According to ωB97M-V//ωB97X-D3(BJ), gaseous AgBr (name: silver monobromide) (remark: includes a large, rough spin-orbit shift; may be wrong, to judge by measurements) has a vertical ionization energy of 9.28 eV.

At the HSE06 (partly with r²SCAN force constants) + T-matrix and Boltzmann transport level, an O atom occupying a P lattice site in cubic BP (charge-neutral paramagnetic centers with 1 unpaired electron, N_def = 1×10^20 cm^-3) (remark: the same calculation in r2SCAN missed its lab check; leaves out scattering by the defect's spin or reorientation; from a small supercell, whose images affect the defect strongly) shows a lattice thermal conductivity at 300 K (with only the defect's mass change) of 432 W/(m K) and a lattice thermal conductivity at 300 K (with only the defect's force-constant change) of 239 W/(m K).

At the harmonic transition-state theory on rev-vdW-DF2 level, the RuCl4* + H* → RuCl3* + HCl* step on the (0001) surface of Ru (remark: this method missed its lab check on barriers; probably too high; only an estimate, as no saddle converged) shows a log10 of the forward rate constant in s⁻¹ (200 °C, per site at unit coverages) of -4.9, a log10 of the forward rate constant in s⁻¹ (300 °C, per site at unit coverages) of -1.1 and a log10 of the forward rate constant in s⁻¹ (400 °C, per site at unit coverages) of 1.5.

At the ωB97M-V//ωB97X-D3(BJ) level, the gas-phase dissociative ionization e⁻ + WF5(OiPr) → WF4(OiPr)⁺ + F + 2 e⁻ (remark: not checked against measurements) shows a thermochemical threshold energy at 0 K of 12.54 eV.

According to PBEsol (partly with r²SCAN force constants) + T-matrix and Boltzmann transport, C on O's site in monoclinic HfO2 in P21/c (threefold O site, charge +4, C relaxed off the site, like an interstitial beside a vacancy, no free-carrier scattering, averaged over directions) (remark: the same calculation in r2SCAN missed its lab check on dopants that give free carriers; the defect's scattering is probably a little low; the host's anharmonic force constants fit less well than usual) has a threshold defect concentration (lowering the lattice thermal conductivity at 300 K by 10%) of 1.8e+19 cm⁻³ and a threshold defect concentration (lowering the lattice thermal conductivity at 300 K by 50%) of 2.7e+20 cm⁻³.

At the B2GP-PLYP-D3(BJ)//ωB97X-D3(BJ) level, the gas-phase EI fragmentation ZrF4 + e⁻ → [ZrF3]⁺ + F + 2e⁻ (remark: not checked against measurements) shows a thermochemical threshold energy at 0 K of 14.65 eV.

At the scalar-relativistic r²SCAN level, an isolated pair of neutral Mg and Sr atoms (lowest electronic state found, relative to the separate atoms) (remark: not checked against measurements) shows an interaction energy (1.8 Å apart) of 7.714 eV, an interaction energy (2 Å apart) of 4.822 eV, an interaction energy (2.2 Å apart) of 3.218 eV, an interaction energy (2.4 Å apart) of 2.127 eV, an interaction energy (2.6 Å apart) of 1.324 eV and an interaction energy (2.8 Å apart) of 0.843 eV.

According to HSE06 ΔSCF, an O atom (bonded to 2 Si at 1.63 to 1.65 Å with an angle of 135°; 2.7 Å from the defect's centre; 1.2 Å into the amorphous SiO2 from the interface) at a Si dangling bond (backed by three Si, a centre of the Pb family) with N in place of the Si (charge 0; 1.1 Å into the Si from the interface) in a stack of model 3 of the SiO2/Si(001) interface (remark: atoms' shifts narrowly missed their lab check; one small model of the interface) has a core-level O 1s binding-energy shift (relative to the mean line inside the amorphous SiO2 without the defect) of -0.61 eV.